First-principles data

* zinc-blende AlAs (F-43m): Boltzmann equation in r2SCAN ratio of coherence conductivity κ_c to total lattice thermal conductivity κ_L at room temperature (BTE with the r2SCAN functional) 0.00 %, highest-to-lowest directional ratio of lattice thermal conductivity κ_l at room temperature obtained by solving the BTE with r2SCAN force constants 1.00, worst-direction phonon thermal conductivity k_ph at room temperature (Boltzmann transport, r2SCAN) 101.92 W/m-K, average phonon linewidth-to-frequency ratio at room temperature from the Boltzmann transport equation with r2SCAN 0.30 %, average κ_L (r2SCAN, 300 K) 101.92 W/m-K; vs measured: thermal conductivity 84 W/(m K) (bulk, approximate value)
* BaZn(CO₃)F₂ (P6₃/m, No. 176): Boltzmann equation in r2SCAN ratio of coherence conductivity κ_c to total lattice thermal conductivity κ_L at room temperature (BTE with the r2SCAN functional) 15.22 %, highest-to-lowest directional ratio of lattice thermal conductivity κ_l at room temperature obtained by solving the BTE with r2SCAN force constants 1.08, worst-direction phonon thermal conductivity k_ph at room temperature (Boltzmann transport, r2SCAN) 1.83 W/m-K, average phonon linewidth-to-frequency ratio at room temperature from the Boltzmann transport equation with r2SCAN 4.24 %, directionally averaged lattice thermal conductivity κ_L at room temperature from the r2SCAN phonon BTE 1.88 W/m-K
* zinc cyanamide (I4̄2d, No. 122): Boltzmann equation in r2SCAN ratio of coherence conductivity κ_c to total lattice thermal conductivity κ_L at room temperature (BTE with the r2SCAN functional) 8.09 %, highest-to-lowest directional ratio of lattice thermal conductivity κ_l at room temperature obtained by solving the BTE with r2SCAN force constants 1.21, worst-direction phonon thermal conductivity k_ph at room temperature (Boltzmann transport, r2SCAN) 5.36 W/m-K, average phonon linewidth-to-frequency ratio at room temperature from the Boltzmann transport equation with r2SCAN 2.35 %, directionally averaged lattice thermal conductivity κ_L at room temperature from the r2SCAN phonon BTE 5.73 W/m-K, mean phonon thermal conductivity κ_ph at room temperature and 20 nm grain size calculated with the r2SCAN functional 2.55 W/m-K
* CuAl3As2Se2 (P-4m2): Boltzmann equation in r2SCAN ratio of coherence conductivity κ_c to total lattice thermal conductivity κ_L at room temperature (BTE with the r2SCAN functional) 0.77 %, highest-to-lowest directional ratio of lattice thermal conductivity κ_l at room temperature obtained by solving the BTE with r2SCAN force constants 2.11, worst-direction phonon thermal conductivity k_ph at room temperature (Boltzmann transport, r2SCAN) 5.92 W/m-K, average phonon linewidth-to-frequency ratio at room temperature from the Boltzmann transport equation with r2SCAN 1.07 %, directionally averaged lattice thermal conductivity κ_L at room temperature from the r2SCAN phonon BTE 10.29 W/m-K